PBE+D3(BJ) run on Ti3LiS6 (P-3m1, #164) finished: DOS near EF (about ±0.2 eV) = 0.359 states/eV per atom
SCAN run on Nb2ZrHfN4 (Pmm2, #25) finished: DOS near EF (about ±0.2 eV) = 0.419 states/eV per atom
AM05 run on GaAuSc (P63mc, #186), biaxial ε∥ = -0.8%, (0001) plane finished: DOS near EF (about ±0.2 eV) = 0.674 states/eV per atom
PBEsol run on Mo3Nb2VS12, sheet, -1.5% biaxial strain in its plane finished: DOS near EF (about ±0.2 eV) = 0.525 states/eV per atom
PW91 run on WC-type CrC (P-6m2), -3% biaxial strain in the (0001) plane, other dimensions held finished: DOS near EF (about ±0.2 eV) = 0.294 states/eV per atom, mean magnitude of the group velocity on the Fermi surface = 4.013 10⁵ m/s, total energy per atom referenced to zero strain = 40.09 meV per atom, mean in-plane stress (negative in compression) = -26.62 GPa
AM05 run on Nb4N (Pm-3m) finished: DOS near EF (about ±0.2 eV) = 0.944 states/eV per atom
PBEsol run on TiNbSiGe (Pmm2, #25) finished: DOS near EF (about ±0.2 eV) = 0.608 states/eV per atom
BLYP run on Cu3Rh (Cmme, #67), at 4 GPa finished: DOS near EF (about ±0.2 eV) = 0.745 states/eV per atom
LDA run on TaYSe4 (P-6m2, #187), in the InTaSe4 lattice finished: DOS near EF (about ±0.2 eV) = 1.035 states/eV per atom
PBE run on PdCo2Si6 (P-3m1, #164) finished: DOS near EF (about ±0.2 eV) = 0.250 states/eV per atom
PBEsol run on copper indium diselenide (R3m, #160), uniaxially strained by +1% along [11-20] finished: DOS near EF (about ±0.2 eV) = 0.128 states/eV per atom, total energy per atom referenced to zero strain = 0.412 meV per atom, σ (uniaxial, tension positive) = 0.565 GPa
PBEsol run on ZrNbO4 (P-4m2, #115), biaxial ε∥ = +2.4%, (001) plane (remark: doubtful: the average over energy may be far from the value at the Fermi level itself, and can even change the other way) finished: DOS near EF (about ±0.2 eV) = 0.634 states/eV per atom
PBEsol run on V3Mn3Ga2N2 (P-4m2), -1.5% biaxial strain in the (110) plane finished: DOS near EF (about ±0.2 eV) = 0.865 states/eV per atom, degree of spin polarisation around EF = -3.82 %, largest local spin magnetic moment μ_spin = 2.006 Bohr magnetons
MS2 run on NiAs-type iron monotelluride finished: DOS near EF (about ±0.2 eV) = 0.878 states/eV per atom, degree of spin polarisation around EF = -15.88 %, largest local spin magnetic moment μ_spin = 1.470 Bohr magnetons [experimental value: FeTe (P4/nmm): ordered moment = 2 μB (for Fe, approximate, slightly off-stoichiometric)]
revPBE run on CaCu5-type Pt5Nd, uniaxial ε_[0001] = +2%, ε⊥ = 0 finished: DOS near EF (about ±0.2 eV) = 3.445 states/eV per atom, degree of spin polarisation around EF = 78.72 %, largest local spin magnetic moment μ_spin = 3.226 Bohr magnetons
r2SCAN run on Co2CuSn (F-43m), at 1.5 GPa finished: DOS near EF (about ±0.2 eV) = 1.123 states/eV per atom, mean magnitude of the group velocity on the Fermi surface = 2.817 10⁵ m/s, degree of spin polarisation around EF = -75.19 %, largest local spin magnetic moment μ_spin = 1.711 Bohr magnetons
LDA run on lithium osmate (R-3c, #167), biaxial ε∥ = +1.5%, (0001) plane finished: DOS near EF (about ±0.2 eV) = 0.520 states/eV per atom
LDA run on AlCuAg2 (P3m1, #156), at 2.5 GPa finished: DOS near EF (about ±0.2 eV) = 0.213 states/eV per atom, mean magnitude of the group velocity on the Fermi surface = 9.777 10⁵ m/s
PBE run on Co6TiAgC2 (P4/mmm, #123), in the MgTiCo6C2 lattice finished: DOS near EF (about ±0.2 eV) = 0.759 states/eV per atom, degree of spin polarisation around EF = -53.87 %, largest local spin magnetic moment μ_spin = 0.903 Bohr magnetons
SCAN run on WCr3Sb4 (P2/m, #10) finished: DOS near EF (about ±0.2 eV) = 0.537 states/eV per atom, degree of spin polarisation around EF = 36.83 %, largest local spin magnetic moment μ_spin = 3.326 Bohr magnetons
PBE run on MoZrN2 (P-6m2, #187), biaxial ε∥ = +1%, (0001) plane finished: DOS near EF (about ±0.2 eV) = 0.453 states/eV per atom, mean magnitude of the group velocity on the Fermi surface = 4.426 10⁵ m/s, total energy per atom referenced to zero strain = 4.239 meV per atom, mean in-plane stress (negative in compression) = 4.712 GPa
revPBE run on TiCoSi (P-62m) finished: DOS near EF (about ±0.2 eV) = 0.795 states/eV per atom
r2SCAN run on TiSiN (I41md, #109) finished: DOS near EF (about ±0.2 eV) = 0.271 states/eV per atom, degree of spin polarisation around EF = 28.92 %, largest local spin magnetic moment μ_spin = 0.726 Bohr magnetons
PBEsol run on Mo3MnP4 (P-6m2, #187), at 5 GPa finished: DOS near EF (about ±0.2 eV) = 0.477 states/eV per atom, largest local spin magnetic moment μ_spin = 0.004 Bohr magnetons
PBE run on SnSi3C2Ge2 (Cm, #8) finished: DOS near EF (about ±0.2 eV) = 0.257 states/eV per atom
LDA run on alpha-tantalum hemicarbide, at 5 GPa finished: DOS near EF (about ±0.2 eV) = 0.240 states/eV per atom
LDA run on AlGeSiO6 (P2, #3), biaxial ε∥ = +0.8%, (001) plane finished: DOS near EF (about ±0.2 eV) = 0.745 states/eV per atom, total energy per atom referenced to zero strain = 0.573 meV per atom, mean in-plane stress (negative in compression) = 0.803 GPa
LDA (VWN) run on HfWSiPd (Pmmm, #47) finished: DOS near EF (about ±0.2 eV) = 0.562 states/eV per atom
LDA run on V3Si4As2 (C222, #21) finished: DOS near EF (about ±0.2 eV) = 0.401 states/eV per atom
PBE run on HfVN2 (P-6m2) finished: DOS near EF (about ±0.2 eV) = 0.462 states/eV per atom
SCAN run on IrO2 (P42/mnm), +0.5% biaxial strain in the (110) plane finished: DOS near EF (about ±0.2 eV) = 0.494 states/eV per atom
optB88-vdW run on AgZn3 (P-6m2), +2.4% biaxial strain in the (0001) plane (remark: doubtful) finished: DOS near EF (about ±0.2 eV) = 0.248 states/eV per atom, mean magnitude of the group velocity on the Fermi surface = 11.03 10⁵ m/s, total energy per atom referenced to zero strain = 6.299 meV per atom